DFT results

- hexagonal gallium nitride, In–Mg defect pair (In<sub>Ga</sub>–Mg<sub>Ga</sub>), charge 0, spin 1/2, about C1 symmetry, nucleus: Ga with 4 N at 1.91 to 1.96 Å, 1.91 Å from the atom with the most spin, the 3rd highest in isotropic coupling's size of 3 such: HSE06 (remark: may not be the lowest state of this charge; the cell is far too small for this state; sensitive to the k-mesh; the isotropic part lacks core polarization) gallium-69 hyperfine parameter along the principal axis of weakest coupling -37.3 MHz, middle principal value of A(⁶⁹Ga) by magnitude -37.7 MHz, ⁶⁹Ga principal hyperfine coupling constant (largest in magnitude) -38.7 MHz
- beta-gallium(III) oxide in C2/m, No. 12, Li–vacancy defect pair (Li<sub>Ga</sub>–V<sub>O</sub>), charge +2, spin 1, on the Ga site with 4 O at a mean 1.84 Å and the O site with 3 Ga at a mean 1.91 Å, about Cs symmetry, nucleus: Ga with 4 O at 1.83 to 1.87 Å, 3.31 Å from the atom with the most spin, mean of 2 alike: HSE06 (remark: the isotropic part lacks core polarization) gallium-69 hyperfine parameter along the principal axis of weakest coupling -9.04 MHz, middle principal value of A(⁶⁹Ga) by magnitude -9.82 MHz, ⁶⁹Ga principal hyperfine coupling constant (largest in magnitude) -9.93 MHz
- zinc-blende gallium arsenide, W interstitial (W<sub>i</sub>), charge +2, spin 1, about C3v symmetry, nucleus: Ga with 4 As at 2.44 to 2.48 Å, 4.72 Å from the atom with the most spin, mean of 6 alike: HSE06 (remark: the isotropic part lacks core polarization) gallium-69 hyperfine parameter along the principal axis of weakest coupling 6.38 MHz, middle principal value of A(⁶⁹Ga) by magnitude 6.49 MHz, ⁶⁹Ga principal hyperfine coupling constant (largest in magnitude) 8.72 MHz